Simulation summary

Q: What does TASK give for extra O atom at an interstitial site near the amorphous HfO₂/amorphous InGaZn₄O₇ interface (charge-dependent bonding (+2: 2 Hf + 1 O, -2: 4 Hf), 1.9 Å within a-HfO₂ from interface 1) (remark: one site in one model; one charge is only metastable; the glass itself may hold the carrier; not converged with the cell's size; the same calculation in HSE06 missed its lab check)?
A: The thermodynamic transition level ε(+2/+1) relative to the valence band maximum of amorphous InGaZn₄O₇ is -0.57 eV.

Task: estimate the HSE result for V_O + N near the interface of a-Al₂O₃ on a-InGaZn₄O₇ (distance from interface 1 into the amorphous Al₂O₃: 1.9 Å) (remark: one site in one model; this method missed its lab check).
Answer: thermodynamic transition level ε(0/-1) relative to the valence band maximum of amorphous InGaZn₄O₇ 1.90 eV